Simulation summary

slab model of the monoclinic HfO$_{2}$ ($\bar{1}$11) surface (P21/c, free-standing, 3 cation layers), with 4 H2O taken up on each face per 44 Å² cell; one-shot HSE06 on r²SCAN+rVV10 orbitals and geometries (remark: this method missed its lab check; some molecules are loosely bound and turn easily; sensitive to the arrangement of H; the k-mesh can miss a band edge); ionisation potential from the bulk valence band maximum at the higher-vacuum-level face: 6.21 eV; bulk-referenced ionization potential on the side with the lower vacuum level: 6.17 eV
unsupported ultrathin film of rutile-phase TiO$_{2}$ (P42/mnm) consisting of 6 cation planes parallel to (101), 2×1 cell, with 1 H2O taken up on each face per 50 Å² cell; one-shot HSE06 on r²SCAN+rVV10 orbitals and geometries (remark: this method missed its lab check; sensitive to the arrangement of H; the k-mesh can miss a band edge); ionisation energy from the bulk band edge (mean of both faces): 7.12 eV
slab model of the monoclinic ZrO$_{2}$ (011) surface (P21/c, free-standing, 8 cation layers), with 3 × (O replaced by NH) on each face per 38 Å² cell; HSE06 on r²SCAN+rVV10 geometries (remark: this method missed its lab check; sensitive to the arrangement of H; the k-mesh can miss a band edge); ionisation energy from the bulk band edge (mean of both faces): 6.25 eV
a free-standing (100) film of 6 cation layers cut from monoclinic (P21/c) Hf0.5Zr0.5O2, Hf and Zr in alternate planes, with 4 H2O taken up on each face per 27 Å² cell; one-shot HSE06 on r²SCAN+rVV10 orbitals and geometries (remark: not checked against measurements; some molecules are loosely bound and turn easily; sensitive to the arrangement of H; the k-mesh can miss a band edge); surface ionization potential on the side where the vacuum level lies higher: 8.50 eV; ionization energy of the surface with the lower vacuum level: 8.41 eV; electron affinity referenced to the higher of the slab's two vacuum levels: 2.89 eV; E$_{EA}$ on the low-vacuum-level side of the slab: 2.81 eV; theoretical band gap (counting any surface states): 5.6 eV
a free-standing (01-11) film of 6 cation layers cut from hexagonal (P-3m1) La2O3, indexed on a 3.9 × 3.9 × 6.1 Å cell, at -2% biaxial strain, bare; one-shot HSE06 on r²SCAN+rVV10 orbitals and geometries (remark: not checked against measurements; the k-mesh can miss a band edge); average ionization potential of the two surfaces: 5.89 eV; electron affinity averaged over both surfaces: 1.06 eV; theoretical band gap (counting any surface states): 4.8 eV
unsupported (0001) slab of corundum-type α-Ga$_{2}$O$_{3}$ (space group R$\bar{3}$c) containing 10 cation layers, indexed on a 5.0 × 5.0 × 13.4 Å cell, bare; r²SCAN+rVV10 (remark: the same calculation in HSE06 missed its lab check; the k-mesh can miss a band edge); ionisation energy from the bulk band edge (mean of both faces): 7.21 eV
free-standing rock-salt (Fm-3m) MgO(110) slab with 10 cation layers, 2×2 cell, with 2 NH3 taken up on each face per 50 Å² cell; r²SCAN+rVV10 (remark: the same calculation in HSE06 missed its lab check; sensitive to the arrangement of H; the k-mesh can miss a band edge); ionisation energy from the bulk band edge (mean of both faces): 5.77 eV
unsupported ultrathin film of rutile-phase GeO$_{2}$ (P42/mnm) consisting of 3 cation planes parallel to (101), bare; HSE06 on r²SCAN+rVV10 geometries (remark: not checked against measurements; it may have no barrier to the lower form; only metastable; the k-mesh can miss a band edge); average ionization potential of the two surfaces: 8.53 eV; electron affinity averaged over both surfaces: 4.91 eV; theoretical band gap (counting any surface states): 3.6 eV